Simulation summary

Crystal; System; Theory; Remark; Thermodynamic transition level ε(+2/0) relative to the valence band maximum of amorphous Al2O3 [eV]
vacant O site near the boundary between non-crystalline Al2O3 and non-crystalline SiO2; 4.4 Å into the amorphous Al2O3 from interface 1, at a site bonded to 3 Al; HISS; "one site in one model; not converged with the cell's size; a lower structure may be missing; the same calculation in HSE06 missed its lab check"; 4.37